DFT results

compound	case	method	remark	result
a-SiO₂ at a surface coverage of 4.1 OH/nm²	reaction O-H* + O-B(OiPr)2* → (O)2B(OiPr)* + iPrOH (later ligand exchange; following O-H* + B(OiPr)3 → O-B(OiPr)2* + iPrOH; the grafted B is bonded to one O of the surface), computational cell spanning 1.45 nm^2	RPBE//r²SCAN+rVV10	r2SCAN+rVV10 missed its lab check on barriers; one patch of a glass that a learned potential made	activation barrier 1.01 eV; reverse barrier (from the adsorbed products) 0.34 eV; overall barrier (largest rise from any state to a later one, desorption included) 1.01 eV
H-terminated Ge(001)-(2×1) except at the reaction site	reaction SnH3* + H* → SnH2* + H2(g) (elimination from an adsorbed fragment; the group's H leaves with the other site's H) at neighbouring atoms of two dimers in one row (Ge-SnH3 and Ge-H), 2.56 nm² simulation cell	HSE06-D3(BJ)//r²SCAN+rVV10	not checked against measurements	activation barrier 1.78 eV; reverse barrier (from the adsorbed products) 1.33 eV
H-terminated Si(001)-(2×1) except at the reaction site	reaction SiH2Cl* → SiH* + HCl(g) (elimination from an adsorbed fragment; the group's Cl leaves with one of its own H atoms) at the two atoms of one dimer (Ge-SiH2Cl and Ge-H), 2.36 nm² simulation cell	RPBE//r²SCAN+rVV10	not checked against measurements	activation barrier (largest rise from a minimum to a saddle) 2.75 eV
hydroxylated m-ZrO₂(1̄11) with 4.5 bridging OH per nm²	reaction O-H* + Si2Cl6 → O-Si(SiCl3)Cl2* + HCl (first ligand exchange; SiCl3 = trichlorosilyl), computational cell spanning 1.33 nm^2	rev-vdW-DF2//r²SCAN+rVV10	r2SCAN+rVV10 missed its lab check on barriers; a higher saddle may lie on the way; the saddle covers only part of the step	activation barrier (from the adsorbed state) 0.93 eV; transition-state energy (relative to the separated reactants) -1.26 eV; overall barrier (largest rise from any state to a later one, desorption included) 1.43 eV